Computed values

DFT-PBE predicts that B1 zinc monoselenide has a density of states within about 0.2 eV of the Fermi level of 0.284 states/eV per atom, a mean Fermi velocity of 4.819 10⁵ m/s and an energy relative to the zinc blende structure of 308.9 meV/atom.

DFT-PBE gives hexagonal ZrHfN2 (P-6m2) (-0.5% uniaxial strain along [1-100]) a density of states within about 0.2 eV of the Fermi level of 0.272 states/eV per atom, an energy relative to the unstrained cell of 0.458 meV/atom and a uniaxial stress, positive in tension of -2.213 GPa.

BLYP gives tetragonal ZnPtY2 (P4/mmm) (+1% biaxial strain in the (001) plane, other dimensions held) a density of states within about 0.2 eV of the Fermi level of 0.615 states/eV per atom, a mean Fermi velocity of 4.721 10⁵ m/s, an energy relative to the unstrained cell of 2.410 meV/atom and a mean in-plane stress, positive in tension of 1.681 GPa.

DFT-PBEsol gives marcasite FeTe2 (Pnnm) a density of states within about 0.2 eV of the Fermi level of 0.113 states/eV per atom.

DFT-PBEsol gives a 2D sheet of TiSSe a density of states within about 0.2 eV of the Fermi level of 0.269 states/eV per atom.

DFT-PBE predicts that trigonal Cr2Si (P-3m1) (remark: doubtful) has a density of states within about 0.2 eV of the Fermi level of 0.744 states/eV per atom, a spin polarisation near the Fermi level of -36.93 % and a largest spin moment on one atom of 1.568 μB.

PW91 gives trigonal PtSn2Te6 (P-3m1) a density of states within about 0.2 eV of the Fermi level of 0.489 states/eV per atom.

DFT-PBEsol gives orthorhombic MoTiN2 (Pmm2) (+2% biaxial strain in the (100) plane, other dimensions held) (remark: doubtful) a density of states within about 0.2 eV of the Fermi level of 0.097 states/eV per atom.

DFT-PBE gives SiMoN2 (R-3m) a density of states within about 0.2 eV of the Fermi level of 0.320 states/eV per atom and a mean Fermi velocity of 5.687 10⁵ m/s.

DFT-PBE predicts that CoNi2Cu (C2/m) (+1% biaxial strain in the (001) plane) has a density of states within about 0.2 eV of the Fermi level of 1.041 states/eV per atom, a mean Fermi velocity of 2.665 10⁵ m/s, a spin polarisation near the Fermi level of -66.71 % and a largest spin moment on one atom of 1.709 μB.

DFT-r2SCAN gives Ag3Bi (Pmm2) (on the lattice of Ag3Sb) a density of states within about 0.2 eV of the Fermi level of 0.270 states/eV per atom and a mean Fermi velocity of 10.33 10⁵ m/s.

DFT (LDA) predicts that monoclinic V2WHfSi4 (Pm) has a density of states within about 0.2 eV of the Fermi level of 0.770 states/eV per atom.

DFT-PBE gives orthorhombic CdSbSnBr (Pmmn) a density of states within about 0.2 eV of the Fermi level of 0.268 states/eV per atom.

DFT-PBEsol gives monoclinic ZnHgSnO3 (Cm) (at 8 GPa) a density of states within about 0.2 eV of the Fermi level of 0.049 states/eV per atom.

DFT-PBE predicts that cubic Pt2Mg (Fd-3m) (on the lattice of NaPt2) (remark: doubtful) has a density of states within about 0.2 eV of the Fermi level of 0.709 states/eV per atom.

WC predicts that Ga2AlN2As (P3m1) has a density of states within about 0.2 eV of the Fermi level of 0.150 states/eV per atom.

DFT-PBEsol predicts that trigonal MoTaN2 (P-3m1) (-0.8% biaxial strain in the (10-10) plane) has a density of states within about 0.2 eV of the Fermi level of 0.380 states/eV per atom, a mean Fermi velocity of 6.307 10⁵ m/s, an energy relative to the unstrained cell of 3.385 meV/atom and a mean in-plane stress, positive in tension of -6.093 GPa.

DFT-PBEsol gives rhombohedral Sn2CuAgNi4 (R-3m) (-1.5% biaxial strain in the (10-10) plane) a density of states within about 0.2 eV of the Fermi level of 0.600 states/eV per atom.

DFT-PBE gives cubic CuCs2F6 (Fm-3m) (-3% uniaxial strain along [111], other dimensions held) a density of states within about 0.2 eV of the Fermi level of 0.600 states/eV per atom, a spin polarisation near the Fermi level of 99.99 %, a largest spin moment on one atom of 0.483 μB, an energy relative to the unstrained cell of 1.928 meV/atom and a uniaxial stress, positive in tension of -0.833 GPa.

DFT (LDA) predicts that trigonal Nb2ZrCN2 (P3m1) has a density of states within about 0.2 eV of the Fermi level of 0.413 states/eV per atom.

DFT (LDA) predicts that GaNbZr2H6 (Amm2) (at 1.5 GPa) has a density of states within about 0.2 eV of the Fermi level of 0.372 states/eV per atom.

DFT-PBEsol predicts that 4H-metallic silver (P63/mmc) (started as P63/mmc) has a density of states within about 0.2 eV of the Fermi level of 0.273 states/eV per atom and an energy relative to the R-3m structure of -1.59 meV/atom.

DFT (LDA) gives trigonal SnHfTe4 (P-3m1) a density of states within about 0.2 eV of the Fermi level of 0.363 states/eV per atom.

optB88-vdW predicts that hexagonal MoZrN2 (P-6m2) has a density of states within about 0.2 eV of the Fermi level of 0.500 states/eV per atom and a mean Fermi velocity of 2.425 10⁵ m/s.